Calculated properties

At the HSE06 on r2SCAN geometries level, an O atom (bonded to 1 In, 1 Ga and 1 Zn; 1.73 Å from the defect) at an O vacancy holding two H (charge +2; as one H on metal and a hydroxyl; the missing O was bonded to 2 In, 1 Ga and 1 Zn; nearest metals In at 2.0 Å, Zn at 2.1 Å, Ga at 2.3 Å, In at 2.8 Å and Zn at 3.2 Å) in a-InGaZnO$_{4}$ (remark: such values missed their lab check; a learned potential made the glass; the sign means little, as η is near 1) shows a quadrupole coupling C_Q of ¹⁷O of 4.15 MHz.